Simulation summary

With r2SCAN+rVV10, we obtain for ZnO in the flat-layer P6_3/mmc-type hexagonal structure (planarity imposed), with Li on 16.7% and In on 16.7% of cation sites (stress-free, one quasi-random Zn32Li8In8O48 cell) (remark: not checked against measurements) a lattice constant a of 3.468 Å and a lattice constant c of 4.455 Å.
When NiAl3 (Pnma) is measured, a = 6.61 Å (ε, oP16, on the paper's own axes). Calculations on nickel trialuminide (NiAl₃) (space group Pnma, No. 62) (cementite-type structure, axes c < a < b) with DFT (r2SCAN) yield a lattice constant a of 6.576 Å, a lattice constant b of 7.302 Å and a lattice constant c of 4.758 Å.
Calculations on (Be, Ge)-codoped GaN in the rocksalt structure (4.17% and 4.17% of cation sites, respectively) (stress-free, one quasi-random Ga44Be2Ge2N48 cell) with DFT (r2SCAN) (remark: not checked against measurements) yield a lattice constant a of 4.216 Å.
Calculations on RP-phase Sr₅Ti₄O₁₃ with 1 Ca_Sr per 2 f.u. (stress-free, space group P1, the ideal Ruddlesden-Popper cell's axes a ≤ b) with DFT (LDA) (remark: not checked against measurements) yield a lattice constant a of 3.847 Å, a lattice constant b of 3.855 Å, a lattice constant c of 35.232 Å, a volume per formula unit of 261.24 Å³, a mean bond angle at the anions that join octahedra of 171.5 degrees and a largest deviation of a cell angle from 90° of 0.2 degrees.
Calculations on Sc,W-codoped polar orthorhombic ZrO₂ (Pca2₁) with 12.5% Sc and 6.25% W on the cation sites (stress-free, one quasi-random Zr26Sc4W2O64 cell) with DFT (PBEsol) (remark: not checked against measurements) yield a lattice constant a of 5.250 Å, a lattice constant b of 5.030 Å and a lattice constant c of 5.057 Å.
With DFT (LDA), we obtain for zb-AlN:Sr,Si with Sr on 4.17% and Si on 4.17% of cation sites (stress-free, one quasi-random Al44Sr2Si2N48 cell) (remark: not checked against measurements) a lattice constant a of 4.378 Å.
Calculations on layered hexagonal (held flat) AlN with Ca on 8.33% of the cation sites and Ti on 8.33% of the cation sites (clamped to the wurtzite phase's (0001) plane at -1% biaxial strain, one quasi-random Al40Ca4Ti4N48 cell) with DFT (r2SCAN) (remark: not checked against measurements) yield a lattice constant a of 3.152 Å and a lattice constant c of 4.548 Å.
Calculations on (Zn, Ti)-codoped Al₀.₆₇Sc₀.₃₃N in the rocksalt structure (8.33% and 8.33% of cation sites, respectively) (stress-free, one quasi-random Al24Sc16Ti4Zn4N48 cell) with DFT (PBEsol) (remark: not checked against measurements) yield a lattice constant a of 4.245 Å.
With DFT (LDA), we obtain for Nd/Al co-doped BaTiO₃ perovskite (2 Nd replacing Ba and 2 Al replacing Ti per 8 f.u.) (one quasi-random cell, stress-free, space group Cm, pseudocubic axes a ≤ b ≤ c) (remark: not checked against measurements) a lattice constant a of 3.887 Å, a lattice constant b of 3.893 Å, a lattice constant c of 3.893 Å, a volume per formula unit of 58.89 Å³, a mean bond angle at the anions that join octahedra of 175.6 degrees and a largest deviation of a cell angle from 90° of 0.1 degrees.
With DFT (LDA), we obtain for AlN in the flat-layer P6_3/mmc-type hexagonal structure (planarity imposed), with Zn on 8.33% and Zr on 8.33% of cation sites (clamped to the wurtzite phase's (0001) plane at -2% biaxial strain, one quasi-random Al40Zn4Zr4N48 cell) (remark: not checked against measurements) a lattice constant a of 3.084 Å and a lattice constant c of 4.613 Å.
With DFT (LDA), we obtain for an anatase TiO₂ supercell of 16 formula units with 1 Be and 2 Sb substituting for Ti (lowest arrangement found, stress-free, space group P1, the ideal anatase cell's axes a ≤ b) (remark: not checked against measurements) a lattice constant a of 3.766 Å, a lattice constant b of 3.769 Å, a lattice constant c of 9.509 Å, a volume per formula unit of 33.74 Å³ and a largest deviation of a cell angle from 90° of 0.3 degrees.
Experimentally, CoFe (Pm-3m) has a = 2.855 Å (CsCl type (B2)). With DFT (r2SCAN), we obtain for equiatomic iron-cobalt (CoFe) (space group Pm3̄m, No. 221) a lattice constant a of 2.836 Å.
With DFT (LDA), we obtain for NaCl-type MgO with 12 Be substituted for Mg per 16 formula units (lowest arrangement found, stress-free, space group C2/m, pseudocubic axes a ≤ b ≤ c) (remark: not checked against measurements; the rock-salt cell is probably only metastable; the structure is a saddle, not a minimum) a lattice constant a of 3.697 Å, a lattice constant b of 3.697 Å, a lattice constant c of 4.054 Å, a volume per formula unit of 13.85 Å³ and a largest deviation of a cell angle from 90° of 0.5 degrees.
Calculations on aluminum-doped rocksalt Zn₀.₆₇Mg₀.₃₃O, dopant site fraction 8.33%, compensating cation-vacancy site fraction 4.17% (stress-free, one quasi-random Zn26Mg16Al4O48 cell) with r2SCAN+rVV10 (remark: not checked against measurements) yield a lattice constant a of 4.208 Å.
Calculations on Mg-doped polar orthorhombic (Pca2_1) ZrO₂ with Mg on 3.12% of cation sites, compensating vacancies on 1.56% and uncompensated vacancies on 3.12% of the O sites (stress-free, one quasi-random Zr31MgO61 cell) with DFT (LDA) (remark: not checked against measurements) yield a lattice constant a of 5.181 Å, a lattice constant b of 5.013 Å and a lattice constant c of 5.032 Å.
Calculations on a periodic (110) heterostructure of alternating SrTiO₃ and SrZrO₃ perovskite layers (1 and 3 cation planes in turn, stress-free, space group P21, pseudocubic axes a ≤ b) with DFT (PBEsol) (remark: not checked against measurements) yield a lattice constant a of 4.037 Å, a lattice constant b of 4.037 Å, a lattice constant c of 4.073 Å, a volume per formula unit of 66.38 Å³, a mean bond angle at the anions that join octahedra of 157.6 degrees and a largest deviation of a cell angle from 90° of 0.2 degrees.